compound  system  method  remark  lower bound of the atomic layer deposition temperature window, scanned over 50–400 °C [°C]
thermal Ir ALD on Ir(211) with CpIr(C2H4)2 as the precursor and O2 as the co-reactant  doses: 10 Pa for 2 s then 100 Pa for 10 s, with 5 s purges  a mean-field microkinetic model on optB88-vdW//rev-vdW-DF2 (worse than guessing on published processes)  this model missed its lab check; every site acts as a step edge in the model; the precursor already loosens a ligand as it lands; the model has no sink for the precursor's carbon, so any that stays limits growth; crowding rests on a rough rule  250
atomic layer deposition (thermal) of copper on Cu(111) from Cu(hfac)(vtms) and then HCOOH  doses: 10 Pa for 2 s then 100 Pa for 10 s, with 5 s purges, hfac: hexafluoroacetylacetonate, vtms: vinyltrimethylsilane, SiC5H12  a mean-field microkinetic model on r²SCAN+rVV10//rev-vdW-DF2 (worse than guessing on published processes)  this model missed its lab check; a ligand's loss in the gas isn't simulated, so a lack of growth or a window may be false; the model has no sink for the precursor's carbon, so any that stays limits growth; the window has gaps  75